* Tl2Sc2TeS6 (C2/m): r2SCAN+rVV10 rms displacement along one axis at 0 K (Tl) 0.047 Å, rms displacement along one axis at 0 K (Sc) 0.049 Å, rms displacement along one axis at 0 K (Te) 0.039 Å, rms displacement along one axis at 0 K (S) 0.054 Å